DFT results

Bi2 S3 Sb4 Te6 (space group Cm), nanosheet, 1 layer thick by PET-OMat-S+D3(BJ) (machine-learned potential) => formation energy -0.15 eV per atom
Al1 Mo3 Nb1 W1 (space group Cm) by r2SCAN => volume 16.0 Å³ per atom
Hf2 Sb3 Zr3 (space group P6₃/mcm), Nb_Hf, 1 out of 8 by MS1 => density of states within about 0.4 eV of the Fermi level 0.803 states/eV per atom
ordered BaS₀.₂Se₀.₈ (space group Immm) by LDA (remark: doubtful: it includes the strain energy of another functional's geometry) => formation energy -2.08 eV per atom
cobaltite (CoAsS), (010) surface, 5.5 Å slab by mTASK => ionization potential 4.95 eV
Mg1 Se3 Te1 Zn3 (space group R3m), (112̄0) surface, 4.1 Å slab by HSE06 => mean distance to the nearest neighbour 2.429 Å, distance between the film's outermost nuclei 2.651 Å, shortest distance between two atoms 2.384 Å
CrB-type MoB, (100) surface, 4.7 Å slab by r2SCAN+SOC (remark: doubtful: it includes the strain energy of another functional's geometry) => surface energy 3.87 J/m²
ordered Hg₀.₅Zn₀.₅Te (space group Pmn2₁) by LDA (remark: doubtful: it includes the strain energy of another functional's geometry) => formation energy -0.24 eV per atom
ordered Cd₀.₈Hg₀.₂Se (space group I4̄m2), (100) surface, 6.5 Å slab by r2SCAN => ionization potential 5.74 eV
Au2 Ga1 Zr1 (space group Fm3̄m), (110) surface, 4.6 Å slab by r2SCAN+SOC => surface energy 1.09 J/m²
Sn1 W8 (space group I4/mmm) by PBEsol => calculated band gap 0.00 eV
NiAs-type ScTe (space group P63/mmc) by r2SCAN => lattice constant a 4.163 Å, lattice constant c 6.855 Å, density 5.570 g/cm³, mean distance to the nearest neighbour 2.952 Å, shortest distance between two atoms 2.952 Å [observed: a = 4.12, c = 6.748 Å (NiAs type, 298 K), density 5.65 g/cm³ (hexagonal, 298 K)]
B2 Ga1 Mg2 Rh5 (space group P4/mbm), Sn_Ga, 1 out of 4 by HSE06 => substitution energy 0.66 eV
ordered Ta₀.₅Nb₀.₅Co (space group P2₁/m) by MACE-MPA-0 (machine-learned potential) => shear modulus (Hill average) 57.41 GPa, Young's modulus (Hill average) 158.1 GPa, Poisson's ratio (Hill average) 0.377, longitudinal speed of sound in a polycrystal 5.062 km/s, transverse speed of sound in a polycrystal 2.251 km/s, elastic Debye temperature 311.2 K
C1 N3 Ta2 V2 (space group P3m1), (112̄0) surface, 6.2 Å slab by HSE06 => density of states within about 0.2 eV of the Fermi level 0.211 states/eV per atom
Ag5 Cu4 (space group Fmmm), (010) surface, 4.0 Å slab by r2SCAN (remark: doubtful) => work function 4.50 eV